First-principles data

NiIr (#166) by LDA (remark: doubtful: it includes the strain energy of another functional's geometry) → total energy with respect to the P4/mmm-ordered phase -9.637 meV per atom
Zr3NbN4 (Imma) by MACE-MPA-0 (machine-learned potential) → total energy with respect to the P4/mmm-ordered phase -0.467 meV per atom